Simulation summary

PBEsol run on Al₃CuRu (space group I4mm, No. 107) finished: V/N = 14 Å3/atom
PET-MAD-S 1.6 (machine-learned potential) run on Ag₂CaLi₂P₂ (space group R3̄m, No. 166), (101̄0) biaxial strain, ε = -1.6% finished: V/N = 17 Å3/atom
LDA run on CrN₃NbZr (space group I4mm, No. 107) finished: V/N = 10 Å3/atom
MACE-MPA-0 (machine-learned potential) run on As₂NiU (space group P4/nmm, No. 129) (remark: not the ground state) finished: V/N = 18 Å3/atom